Simulation summary

| compound | space group | system | method | calculated min. direct gap [eV] |
|---|---|---|---|---|
| RbGaP(010) surface | C2/m | film thickness 7.9 Å | N12-SX | 1.309 |
| GeSSe | P2_1/c | isolated sheet, 1-layer | rev-vdW-DF2 | 1.931 |
| Mg2Sn2GeO8(100) surface | C2/m | film thickness 10.0 Å | HISS | 5.480 |
| TiSi2C3 | P3m1 | (11-20) surface, 6.3 Å film | r2SCAN+rVV10 | 1.155 |
| MgCd2ZnSe4(11-20) surface | P3m1 | film thickness 10.5 Å | HSE06 | 2.636 |
| Sr2ZrSnO6 | P21/c | (010) surface, 5.8 Å film | SG4 | 2.925 |
| Ag2PdF4 | - | film, in (010) orientation,, ~9 Å thick, indexed on the ordered crystal's axes, outermost F replaced by H | HSEsol | 2.840 |
| HfTaSi2C4(11-20) surface | P3m1 | film thickness 6.5 Å | PBEsol | 0.735 |